HSE06 (partly with r2SCAN force constants) + T-matrix and Boltzmann transport predicts that Sb substituting for C (SbC) in 3C-carborundum (charge +1, no free-carrier scattering, 1e20 defects/cm³) (remark: the same calculation in r2SCAN missed its lab check on dopants that give free carriers) has a mean phonon-defect scattering rate from the mass change alone (2 THz) of 1.3 ns⁻¹, a mean phonon-defect scattering rate from the mass change alone (3 THz) of 11 ns⁻¹, a mean phonon-defect scattering rate from the mass change alone (4 THz) of 89 ns⁻¹, a mean phonon-defect scattering rate from the mass change alone (6 THz) of 290 ns⁻¹, a mean phonon-defect scattering rate from the mass change alone (8 THz) of 82 ns⁻¹ and a mean phonon-defect scattering rate from the mass change alone (12 THz) of 73 ns⁻¹. HSE06 (partly with r2SCAN force constants) + T-matrix and Boltzmann transport gives a substitutional Zn impurity (ZnC) in carbon (Fd-3m) (charge -2, no free-carrier scattering, 1e20 defects/cm³) (remark: the same calculation in r2SCAN missed its lab check on dopants that give free carriers; from a small supercell, whose images affect the defect strongly) a mean phonon-defect scattering rate from the mass change alone (4 THz) of 1.0 ns⁻¹, a mean phonon-defect scattering rate from the mass change alone (6 THz) of 8.4 ns⁻¹, a mean phonon-defect scattering rate from the mass change alone (8 THz) of 62 ns⁻¹, a mean phonon-defect scattering rate from the mass change alone (12 THz) of 320 ns⁻¹, a mean phonon-defect scattering rate from the mass change alone (16 THz) of 83 ns⁻¹ and a mean phonon-defect scattering rate from the mass change alone (24 THz) of 74 ns⁻¹. PBEsol (partly with r2SCAN force constants) + T-matrix and Boltzmann transport gives O substituting for As (OAs) in c-boron monoarsenide (charge -1, 2 unpaired electrons, O relaxed off the site, no free-carrier scattering, 1e20 defects/cm³) (remark: the same calculation in r2SCAN missed its lab check on dopants that give free carriers; leaves out scattering by the defect's spin or reorientation; from a small supercell, whose images affect the defect strongly) a mean phonon-defect scattering rate from the mass change alone (1.5 THz) of 0.14 ns⁻¹, a mean phonon-defect scattering rate from the mass change alone (2 THz) of 0.44 ns⁻¹, a mean phonon-defect scattering rate from the mass change alone (3 THz) of 2.2 ns⁻¹, a mean phonon-defect scattering rate from the mass change alone (4 THz) of 8.3 ns⁻¹, a mean phonon-defect scattering rate from the mass change alone (6 THz) of 47 ns⁻¹ and a mean phonon-defect scattering rate from the mass change alone (8 THz) of 52 ns⁻¹. PBEsol (partly with r2SCAN force constants) + T-matrix and Boltzmann transport predicts that Se substituting for N (SeN) in wurtzite aluminium nitride (P63mc) (charge -1, no free-carrier scattering, 1e20 defects/cm³) (remark: the same calculation in r2SCAN missed its lab check on dopants that give free carriers) has a mean phonon-defect scattering rate from the mass change alone (2 THz) of 0.96 ns⁻¹, a mean phonon-defect scattering rate from the mass change alone (3 THz) of 6.9 ns⁻¹, a mean phonon-defect scattering rate from the mass change alone (4 THz) of 40 ns⁻¹, a mean phonon-defect scattering rate from the mass change alone (6 THz) of 160 ns⁻¹, a mean phonon-defect scattering rate from the mass change alone (8 THz) of 61 ns⁻¹ and a mean phonon-defect scattering rate from the mass change alone (12 THz) of 100 ns⁻¹. HSE06 (partly with r2SCAN force constants) + T-matrix and Boltzmann transport predicts that Ti substituting for In (TiIn) in zinc-blende indium(III) phosphide (charge +1, no free-carrier scattering, 1e20 defects/cm³) (remark: the same calculation in r2SCAN missed its lab check on dopants that give free carriers) has a mean phonon-defect scattering rate from the mass change alone (0.5 THz) of 0.015 ns⁻¹, a mean phonon-defect scattering rate from the mass change alone (1 THz) of 0.28 ns⁻¹, a mean phonon-defect scattering rate from the mass change alone (1.5 THz) of 1.9 ns⁻¹, a mean phonon-defect scattering rate from the mass change alone (2 THz) of 10 ns⁻¹ and a mean phonon-defect scattering rate from the mass change alone (3 THz) of 61 ns⁻¹. HSE06 (partly with r2SCAN force constants) + T-matrix and Boltzmann transport predicts that La on In's site in ZnInGaO4 (R3m) (ordered model, neutral, 1e20 defects/cm³) (remark: the same calculation in r2SCAN missed its lab check; the real, disordered material conducts heat much less well) has a mean phonon-defect scattering rate from the mass change alone (0.5 THz) of 0.00064 ns⁻¹, a mean phonon-defect scattering rate from the mass change alone (1 THz) of 0.011 ns⁻¹, a mean phonon-defect scattering rate from the mass change alone (1.5 THz) of 0.066 ns⁻¹, a mean phonon-defect scattering rate from the mass change alone (2 THz) of 0.26 ns⁻¹, a mean phonon-defect scattering rate from the mass change alone (3 THz) of 8.2 ns⁻¹ and a mean phonon-defect scattering rate from the mass change alone (4 THz) of 5.3 ns⁻¹. PBEsol (partly with r2SCAN force constants) + T-matrix and Boltzmann transport predicts that Ti on Mg's site in MgO (Fm-3m) (charge +2, no free-carrier scattering, 1e20 defects/cm³) (remark: the same calculation in r2SCAN missed its lab check on dopants that give free carriers) has a mean phonon-defect scattering rate from the mass change alone (2 THz) of 0.11 ns⁻¹, a mean phonon-defect scattering rate from the mass change alone (3 THz) of 0.68 ns⁻¹, a mean phonon-defect scattering rate from the mass change alone (4 THz) of 3.2 ns⁻¹, a mean phonon-defect scattering rate from the mass change alone (6 THz) of 61 ns⁻¹, a mean phonon-defect scattering rate from the mass change alone (8 THz) of 40 ns⁻¹ and a mean phonon-defect scattering rate from the mass change alone (12 THz) of 15 ns⁻¹. r2SCAN + T-matrix and Boltzmann transport gives K substituting for Ga (KGa) in zinc-blende gallium(III) arsenide (charge -2, K relaxed off the site, no free-carrier scattering, 1e20 defects/cm³) (remark: this method missed its lab check on dopants that give free carriers; rough, as an atom is too loosely held to be harmonic) a mean phonon-defect scattering rate from the mass change alone (0.5 THz) of 0.0021 ns⁻¹, a mean phonon-defect scattering rate from the mass change alone (1 THz) of 0.039 ns⁻¹, a mean phonon-defect scattering rate from the mass change alone (1.5 THz) of 0.27 ns⁻¹, a mean phonon-defect scattering rate from the mass change alone (2 THz) of 1.8 ns⁻¹, a mean phonon-defect scattering rate from the mass change alone (3 THz) of 11 ns⁻¹ and a mean phonon-defect scattering rate from the mass change alone (4 THz) of 1.9 ns⁻¹. PBEsol (partly with r2SCAN force constants) + T-matrix and Boltzmann transport predicts that N on O's site in beta-Ga2O3 (C2/m) (threefold (two tetrahedral Ga neighbors) O site, charge +1, N relaxed off the site, no free-carrier scattering, 1e20 defects/cm³) (remark: the same calculation in r2SCAN missed its lab check on dopants that give free carriers) has a mean phonon-defect scattering rate from the mass change alone (1.5 THz) of 0.00033 ns⁻¹, a mean phonon-defect scattering rate from the mass change alone (2 THz) of 0.0012 ns⁻¹, a mean phonon-defect scattering rate from the mass change alone (3 THz) of 0.0074 ns⁻¹, a mean phonon-defect scattering rate from the mass change alone (4 THz) of 0.021 ns⁻¹ and a mean phonon-defect scattering rate from the mass change alone (6 THz) of 1.5 ns⁻¹. HSE06 (partly with r2SCAN force constants) + T-matrix and Boltzmann transport predicts that a substitutional Se impurity (SeGe) in diamond-cubic germanium (charge +1, 1 unpaired electron, no free-carrier scattering, 1e20 defects/cm³) (remark: the same calculation in r2SCAN missed its lab check on dopants that give free carriers; leaves out scattering by the defect's spin or reorientation; from a small supercell, whose images affect the defect strongly) has a mean phonon-defect scattering rate from the mass change alone (0.5 THz) of 8e-05 ns⁻¹, a mean phonon-defect scattering rate from the mass change alone (1 THz) of 0.0015 ns⁻¹, a mean phonon-defect scattering rate from the mass change alone (1.5 THz) of 0.010 ns⁻¹, a mean phonon-defect scattering rate from the mass change alone (2 THz) of 0.090 ns⁻¹, a mean phonon-defect scattering rate from the mass change alone (3 THz) of 0.25 ns⁻¹ and a mean phonon-defect scattering rate from the mass change alone (4 THz) of 0.13 ns⁻¹. PBEsol (partly with r2SCAN force constants) + T-matrix and Boltzmann transport predicts that Ge substituting for Al (GeAl) in alpha-aluminium oxide (charge -3, Ge relaxed off the site, no free-carrier scattering, 1e20 defects/cm³) (remark: the same calculation in r2SCAN missed its lab check on dopants that give free carriers) has a mean phonon-defect scattering rate from the mass change alone (2 THz) of 0.27 ns⁻¹, a mean phonon-defect scattering rate from the mass change alone (3 THz) of 1.9 ns⁻¹, a mean phonon-defect scattering rate from the mass change alone (4 THz) of 9.9 ns⁻¹, a mean phonon-defect scattering rate from the mass change alone (6 THz) of 140 ns⁻¹, a mean phonon-defect scattering rate from the mass change alone (8 THz) of 77 ns⁻¹ and a mean phonon-defect scattering rate from the mass change alone (12 THz) of 35 ns⁻¹. HSE06 (partly with r2SCAN force constants) + T-matrix and Boltzmann transport predicts that Sb substituting for P (SbP) in zinc-blende gallium(III) phosphide (F-43m) (neutral, 1e20 defects/cm³) (remark: the same calculation in r2SCAN missed its lab check) has a mean phonon-defect scattering rate from the mass change alone (0.5 THz) of 0.015 ns⁻¹, a mean phonon-defect scattering rate from the mass change alone (1 THz) of 0.30 ns⁻¹, a mean phonon-defect scattering rate from the mass change alone (1.5 THz) of 2.3 ns⁻¹, a mean phonon-defect scattering rate from the mass change alone (2 THz) of 17 ns⁻¹ and a mean phonon-defect scattering rate from the mass change alone (3 THz) of 37 ns⁻¹. r2SCAN + T-matrix and Boltzmann transport predicts that Al substituting for Si (AlSi) in zinc-blende Ge0.5Si0.5 (ordered model, charge -1, no free-carrier scattering, 1e20 defects/cm³) (remark: this method missed its lab check on dopants that give free carriers; the change in the bonds probably reaches beyond the atoms calculated; the real, disordered material conducts heat much less well) has a mean phonon-defect scattering rate from the mass change alone (0.5 THz) of 2.2e-06 ns⁻¹, a mean phonon-defect scattering rate from the mass change alone (1 THz) of 3.8e-05 ns⁻¹, a mean phonon-defect scattering rate from the mass change alone (1.5 THz) of 0.00021 ns⁻¹, a mean phonon-defect scattering rate from the mass change alone (2 THz) of 0.00087 ns⁻¹, a mean phonon-defect scattering rate from the mass change alone (3 THz) of 0.011 ns⁻¹ and a mean phonon-defect scattering rate from the mass change alone (4 THz) of 0.012 ns⁻¹.